DFT results

a free-standing (001) film of 6 cation layers cut from polar orthorhombic (Pca21) ZrO2, polar axis c, with 1 × (O²⁻ added on the positive face and O²⁻ taken off on the negative face) per 27 Å² cell, faces named by its polarization as cut by r2SCAN on r2SCAN+rVV10 geometries (remark: not checked against measurements; the film left that phase as it relaxed, and what it became depends on the search; rough, as the bare film leaves this phase) → formation energy per surface charge pair, referenced to the bare film (negative values are favorable) 0.000 eV
freestanding (100)-oriented antipolar Pbca HfO2 thin film with a thickness of 6 cation layers, Miller indices refer to a 10.0 × 5.2 × 5.0 Å cell, 1 O per 26 Å² cell on each surface replaced by 2 F each by LDA on r2SCAN+rVV10 geometries (remark: not checked against measurements; the bare film is only metastable) → total-energy change per oxygen atom of the bare film replaced by 2 F, with uptake of HF and release of H2O (exothermic if negative) -2.658 eV
Pca2_1 Hf0.5Zr0.5O2 (011) slab in vacuum (8 cation layers), Ps along c, interleaved Hf and Zr atomic layers, H⁺(ads) on the negative surface and NH2⁻(ads) on the positive, 1 each per 37 Å² cell by r2SCAN on r2SCAN+rVV10 geometries (remark: not checked against measurements; the bare film is only metastable) → energy of reaction of the pristine film with NH3, per charge pair formed on its faces (negative if exothermic) -2.166 eV